Calculations on a neutral W-on-Mg antisite in Mg2WRh3 (space group P4/mmm) (24-atom cell) with r²SCAN yield a density of states within about 0.4 eV of the Fermi level of 0.495 states/eV per atom.